Calculated properties

Task: estimate the r²SCAN ΔSCF on r²SCAN+rVV10 geometries result for a surface Ga atom (bonded to 3 N, and to Co of the adsorbate; 0.1 Å above the adsorbate-free surface's top heavy atom) beside intact adsorbed CoCp(CO)2 on clean GaN(101̄0) (coverage 1.01 × 10¹⁴ cm⁻²) (remark: its lab check passed, but had no case like this; its calibration, in a metal, may not carry over).
Answer: Ga 2p3/2 BE (vs. E_vac of the adsorbate-free surface, one-point calibration to experiment) 1122.02 eV

Q: What does CCSD(T)//ωB97X-D3(BJ) give for the gas-phase dissociative ionization e⁻ + SnCl3(OMe) → SnCl2(OMe)⁺ + Cl + 2 e⁻ (remark: not checked against measurements)?
A: The minimum energy thermochemically required for the reaction at 0 K is 11.90 eV.

Q: What does r²SCAN+rVV10 give for the reaction Co(C5H5)(CO)* → Co(C5H5)* + CO* (further dissociation; following CoCp(CO)2 → Co(C5H5)(CO)* + CO*; the grafted Co is bonded to three Pt of the surface) on clean Pt(111) (cell cross-section 1.07 nm² parallel to the surface) (remark: its electronic state is in doubt; the initial surface has a lower form)?
A: The change in zero-point energy on reaction is -0.03 eV.

Task: estimate the ωB97M-V/SMD//B3LYP-D4 result for Si–Si bond cleavage by water in the Si cluster model Si(SiH₃)F₂-SiH₃ in the aqueous phase (associative pathway in pure water, 6 extra explicit H2O) (remark: this method missed its lab check).
Answer: ΔE_elec of the reactant complex vs. separated reactants -33.5 kJ mol⁻¹, ΔE_elec of TS1 (Si–O formation, H transfer) vs. separated reactants -5.9 kJ mol⁻¹, electronic energy of the first intermediate (adduct) relative to the separated reactants -41.9 kJ mol⁻¹, E_elec of the Si–Si cleavage transition state TS2 relative to the sum of the isolated reactant energies 14.2 kJ mol⁻¹, electronic energy ΔE of intermediate 2 (after bond scission, with a new group bound to the centre) referenced to the free reactants 12.8 kJ mol⁻¹ and E_rel of TS3 (2 H transfers, electronic energy, zero at isolated reactants) 16.3 kJ mol⁻¹

Task: estimate the RPBE on r²SCAN geometries result for Nb diffusing by the vacancy mechanism in ZrC (Fm3̄m, No. 225) (at a Zr lattice site with a paired Zr vacancy, rich limits bounded by the pure elements or by spontaneously forming vacancies, no competing compounds included) (remark: the same calculation in r2SCAN missed its lab check; a lower path may be missing; may be too low, as another hop didn't converge; diffusion in real samples may be far faster).
Answer: diffusion activation energy at the equilibrium vacancy concentration under Zr-rich conditions 11.23 eV and diffusion activation energy at the equilibrium vacancy concentration under C-rich conditions 10.36 eV

Task: estimate the HSE06-D3(BJ)//r²SCAN+rVV10 with a CCSD(T) cluster correction result for the reaction O-SiH2(NHtBu)* + NH2 → O-SiH(NHtBu)* + NH3 (hydrogen abstraction by a radical; following O-H* + SiH2(NHtBu)2 → O-SiH2(NHtBu)* + tBuNH2; the grafted Si is bonded to one O of the surface) on α-cristobalite SiO2(101) with 4.9 single silanols per nm² (1.63 nm² cell) (remark: not checked against measurements; depends by tenths of an eV on whether the radical is hydrogen-bonded; depends on whether the radical takes a hydrogen bond).
Answer: activation energy from the adsorbed state 0.63 eV, transition-state energy relative to the separated reactants 0.15 eV, reverse barrier height measured from the adsorbed product state 1.45 eV and overall barrier height including desorption, max(E_j − E_i) over all states i and later states j 0.63 eV

Q: What does optB88-vdW//rev-vdW-DF2 give for the reaction Mo((CH3)3CN)2(N(CH3)2)2* → Mo(CH3C(CH2)(CH3)N)((CH3)3CN)(N(CH3)2)2* + H* on Si-terminated tetragonal MoSi2(112) precovered with 4.8 CH3 per nm² (1.65 nm² of surface per periodic cell) (remark: the same calculation in rev-vdW-DF2 missed its lab check on clean surfaces' barriers; the surface itself rearranges; the layer rearranges into a higher form than its reference, and a lower one may exist)?
A: The E_TS − E_IS, with the adsorbed reactant as initial state is 2.72 eV and the E_TS relative to the gas-phase reactant is 1.85 eV.

Q: What does rev-vdW-DF2 give for CH₃C(a) → CH₂C(a) + H(a) on the Al-terminated (100) face of NiAl (remark: this method missed its lab check)?
A: The E_TS − E_IS, with the adsorbed reactant as initial state is 1.30 eV.

Q: What does ωB97X-D3(BJ) give for the transition state of the gas-phase protolysis Mo(CH2CHCH2)Cp(CO)2 + HN(CH3)2 → Mo(N(CH3)2)Cp(CO)2 + CH3CHCH2 (on the S = 0 spin surface)?
A: The r(Mo–C) for the bond being broken is 2.48 Å, the Mo-C Mayer bond order (breaking bond) is 0.83, the r(H–N) for the bond being broken is 1.41 Å, the H-N Mayer bond order (breaking bond) is 0.25, the forming Mo–N bond length is 2.16 Å and the MBO of the forming Mo–N bond is 0.59.

Q: What does HSE06 hybrid DFT give for the point defect Ag_Hf in HfZrO₄ (Pc, No. 7) (polar orthorhombic phase, Hf and Zr in alternate (001) planes, charge +1, spin 1, about C1 symmetry, nucleus: O with 2 Zr at 2.18 to 2.27 Å, 1 Hf at 2.24 Å, 1 O at 2.35 Å and 1 Ag at 2.52 Å, with the most spin) (remark: a lower, rearranged state exists)?
A: The isotropic ¹⁷O hyperfine constant A_iso is -23.7 MHz, the A_dip(¹⁷O) (A∥ = A_iso + 2A_dip) is -57.1 MHz, the C_Q(¹⁷O) is -12.8 MHz, the EFG asymmetry parameter η is 0.12, the local spin population from Voronoi analysis is 0.737 electrons and the s-orbital spin population in the atom's PAW sphere is 0.011 electrons.

Q: What does HSE06-D3(BJ)//r²SCAN+rVV10 give for a neutral S atom on Ge's site in Cl-covered Ge(110) (1.36 nm² cell) (remark: r2SCAN+rVV10 missed its lab check; includes a rearrangement of the surface; includes the strain of a crowded layer)?
A: The segregation energy, 6th atomic layer → 2nd atomic layer (negative = favourable) is -1.12 eV and the E_seg(6→4), negative = favourable is -0.32 eV.

Task: estimate the r2SCAN meta-GGA result for a V_O-Y_La pair in A-La₂O₃ (charge -2, on the O site with 6 La at 2.73 Å, atom: Y with 5 O at 2.22 to 2.53 Å, part of the defect) (remark: leaves out electrons in basins with no nucleus).
Answer: Y Bader charge q (ground state) 1.94 e

Task: estimate the r²SCAN with HSE06 band edges result for the point defect Mn_Al in Al₇BN₈ (Cm, No. 8) (atomically ordered alloy, substitution at the 4b Wyckoff site, 4 neighbouring N atoms, average site–N distance 1.90 Å) (remark: such peaks were too low in GaN; this method missed its lab check on levels).
Answer: PL peak position for radiative hole capture by the -1 charge state 1.92 eV

Task: estimate the r2SCAN meta-GGA result for Ge_db + Cl (site back-bonded to three Ge) near the interface of a HfO₂ film on a Ge(001) substrate (0.4 Å into the germanium from its upper (001) interface with HfO₂ (interface 1)) (remark: one site in one model; shallow levels aren't counted; a lower structure may be missing).
Answer: thermodynamically stable charge state across the entire band gap of Ge 0.00 e

Q: What does PBEsol on HSE06 geometries give for the point defect Mo_Ga in β-Ga₂O₃ (charge 0, spin 3/2, on the Ga site with 6 O at a mean 2.00 Å, about Cs symmetry, nucleus: Ga with 4 O at 1.83 to 1.87 Å, 3.43 Å from the atom with the most spin, mean of 2 alike) (remark: the isotropic part lacks core polarization)?
A: The gallium-69 contact hyperfine constant is 15.2 MHz and the b(⁶⁹Ga) (axial hf term, A∥ = a + 2b) is 0.68 MHz.

Q: What does HISS give for hydrogen interstitial defect in a-Sn-Zn-O, Sn/Zn = 1/1 (155-atom supercell, sample 3, E_F at the CBM, referenced to ½H₂) (remark: a learned potential made the glass; not checked against measurements; includes a lasting rearrangement of the glass)?
A: The formation energy of the charge -1 defect at its most stable site as an OH group with two electrons trapped alongside is -0.97 eV.

Q: What does PBEsol ΔSCF on r²SCAN geometries give for a Si_Zr-Hf_Zr pair in m-ZrO₂ (charge 0, atom: O with 1 Si at 1.64 Å, 1 Zr at 2.19 Å and 1 Hf at 2.21 Å, 1.6 Å from the defect) (remark: such values missed their lab check)?
A: The O 1s core-level shift relative to the same site in the perfect crystal is 1.03 eV and the O 1s core-level binding energy shift relative to the average over O sites in the perfect crystal is 0.80 eV.

Q: What does r2SCAN meta-GGA give for a Ga atom (bonded to 4 O; 3.95 Å from the defect) at interstitial H (charge +1; as a hydroxyl; nearest metals Ga at 2.4 Å, Ga at 2.4 Å, Ga at 2.5 Å, Ga at 2.9 Å and Zn at 3.1 Å) in a-GaZnO (Ga:Zn = 5:1) (remark: not checked against measurements; a learned potential made the glass; without the cell's charged background, about 0.2 eV higher per unit of positive charge; with the core hole its sign may differ)?
A: The ΔE_B(Ga 1s, initial state) with respect to the pristine-film Ga average is 0.54 eV and the initial-state ΔBE(Ga 1s) vs. the same atom without the defect is 0.18 eV.

Task: estimate the optB88-vdW//rev-vdW-DF2 result for the reaction Cu(dmap)2* → Cu(dmap)* + dmap* on Al-terminated θ-CuAl2(001) precovered with 21.9 Cu per nm² (1.83 nm² cell, dmap: 1-dimethylamino-2-propoxide) (remark: the same calculation in rev-vdW-DF2 missed its lab check on clean surfaces' barriers; the layer has a lower arrangement that the search missed; the saddle has no imaginary mode on a rigid slab; the layer rearranges into a lower form than its reference; the layer is metastable).
Answer: E_TS relative to the gas-phase reactant -4.05 eV

Q: What does LAK on r²SCAN geometries give for an O atom (bonded to 3 In and 1 Zn at 2.02 to 2.24 Å) in a-InZnO (In:Zn = 1:1) (sample 6, generated by quenching, no defect introduced) (remark: such values missed their lab check; a learned potential made the glass)?
A: The ¹⁷O quadrupolar coupling constant C_Q is 2.20 MHz.

Task: estimate the HSE06 ΔSCF on r²SCAN+rVV10 geometries result for a C atom (bonded to 2 H, O and C) of intact adsorbed EtOH on fluorinated monoclinic HfO2(001), with 7.6 bridging F per nm² (coverage 0.95 per nm²) (remark: not checked against measurements; one of several forms of this termination; the surface is metastable, as it has a lower form).
Answer: ΔBE C 1s vs. C bonded to 2 H, O and C in EtOH(g) 0.09 eV

Task: estimate the rev-vdW-DF2 result for a ZrSSe (Se-Zr-S from the bottom) on SnSe₂ bilayer in AbC CbA stacking (atomic planes listed from the bottom, A/B/C for anions, layers strained to share one in-plane unit cell) (remark: not checked against measurements; sensitive to the choice of valence shells).
Answer: E − E(AbC AcB) 65.89 meV per unit cell and vertical separation between the closest atomic planes of neighboring layers 3.622 Å

Task: estimate the HSE06 ΔSCF on r²SCAN+rVV10 geometries result for an F atom (in C5H2F5O2; bonded to C, and to Al of the surface) of reacted hexafluoroacetylacetone (enol) (split into C5H2F5O2 (on Al and N) and F (on Al)) on clean AlN(101̄0) (coverage 1.08 × 10¹⁴ cm⁻²) (remark: its lab check passed, but had no case like this; other products may be lower).
Answer: F 1s BE (vs. E_vac of the adsorbate-free surface, one-point calibration to experiment) 693.06 eV

Q: What does RPBE ΔSCF on r²SCAN+rVV10 geometries give for an O atom (in C5MoO5; bonded to C; one of 3 alike) of the adsorbed product of the step Mo(CO)6 → Mo(CO)5* + CO* on bare Co(0001) (coverage 1.19 per nm²) (remark: not checked against measurements; the product may have lower forms)?
A: The O 1s XPS chemical shift (work function of the adsorbate-free surface added) from O bound to C in gas-phase molybdenum hexacarbonyl is -2.51 eV.

Task: estimate the LC-ωPBE-D3(BJ)/SMD//B3LYP-D4 with no outer waters result for the aqueous conversion of [Co(C5H7NO4)(H2O)3] (octahedral, quartet, ligand bound by 1 amine N and 2 carboxyl O) to [Co(C5H7NO4)(H2O)5] (octahedral, quartet, ligand bound by 1 carboxyl O) (balanced by liquid water; ligand, in any protonation state: L-glutamate) (remark: not checked against measurements).
Answer: ΔG° at 25 °C 50.4 kJ mol⁻¹

Q: What does r²SCAN with semicore states give for an O atom (bonded to 2 In and 1 Zn at 1.89 to 2.20 Å) in amorphous multicomponent oxide with In, Ga and Zn cations in a mole ratio of 2:3:1 (sample 3, generated by quenching, no defect introduced) (remark: such values missed their lab check; a learned potential made the glass)?
A: The ¹⁷O quadrupolar coupling constant C_Q is 6.86 MHz.

Task: estimate the HSE06-D3(BJ)//r²SCAN+rVV10 result for the reaction Ni* + 2 F* + HCOOH(g) → Ni vacancy + NiF(HCOO)(g) + HF(g) at a top Ni atom (originally bonded to 5 F) on NiF₂(110) surface (simulation cell with a 1.20 nm² cross-section parallel to the surface) (remark: r2SCAN+rVV10 missed its lab check on which materials etch).
Answer: overall reaction energy per atom removed 4.86 eV

Task: estimate the transition-state theory with Eckart tunneling on PBE0-D3(BJ)//ωB97X-D3(BJ) result for the gas-phase protolysis In(CH3)I2 + HI → InI3 + CH4 (remark: the same calculation in ωB97M-V missed its lab check on rates).
Answer: log10 k at 100 °C (high-pressure limit, k in cm³ molecule⁻¹ s⁻¹) -18.8, log10 k at 200 °C (high-pressure limit, k in cm³ molecule⁻¹ s⁻¹) -17.8, log10 k at 300 °C (high-pressure limit, k in cm³ molecule⁻¹ s⁻¹) -17.1 and log10 k at 400 °C (high-pressure limit, k in cm³ molecule⁻¹ s⁻¹) -16.5

Q: What does r²SCAN+rVV10 give for a free-standing (100) film of 6 cation layers cut from polar orthorhombic (Pca21) ZrO2 (polar axis c, 1×2 cell, bare, doped with 2 Sc for Zr and 1 O vacancy per 51 Å² cell, dopants in the second cation layer) (remark: not checked against measurements; includes a move of the O vacancy to the surface)?
A: The mean effective coordination number (ECoN) of Sc is 5.4, the mean scandium bond length ⟨d⟩ is 2.087 Å, the average Bader charge on the scandium atoms is 2.09 e, the nearest-neighbor Sc–Sc distance is 3.57 Å, the distance from the O vacancy to the nearest Sc atom is 4.13 Å and the mean Δ(bond vector) far from dopants is 0.02 Å.

Task: estimate the r2SCAN meta-GGA result for tetragonal (P42/nmc) ZrO2 with Sc on 12.5% of the cation sites and compensating vacancies on 3.12% of the O sites (clamped to the polar phase's (111) plane at +2% biaxial strain, in its own lowest orientation, one quasi-random Zr28Sc4O62 cell) (remark: the same calculation in r2SCAN+rVV10 missed its lab check; the tetragonal cell is distorted, and is tetragonal only on average).
Answer: mean static relative permittivity at constant strain 31.3, zero-frequency out-of-plane permittivity, strain-clamped, with the fourfold axis roughly 55° from the film normal 25.8, smallest principal component of the clamped static dielectric tensor 20.9, intermediate principal static κ at fixed strain 31.8 and largest eigenvalue of the static dielectric tensor at fixed strain 41.1

Task: estimate the optB88-vdW//rev-vdW-DF2 result for atomic B adsorbed on Rh(111) precovered with 23.5 B per nm² (1.57 nm² cell) (remark: the same calculation in rev-vdW-DF2 missed its lab check on clean surfaces; the surface itself rearranges; the layer has a lower arrangement that the search missed; the search may have missed a lower arrangement of the layer; the clean surface's cell may differ in width).
Answer: change in E_ads with respect to the pristine surface (positive = less strongly bound) -0.23 eV

Task: estimate the DFT (PBEsol) result for the band of the rock of NH2 bonded to Si (2 modes per cell) at the reacting site after the step N-H* + SiPh(OMe)3 → N-SiPh(OMe)2* + MeOH on β-Si₃N₄(0001) (NH₂: 6.0 nm⁻², NH: 6.0 nm⁻²) (cell covering 1.5 square nanometres) (remark: not checked against measurements; the product may have lower forms; rough, from few k-points).
Answer: IR intensity per cell summed over both in-plane directions 210 km/mol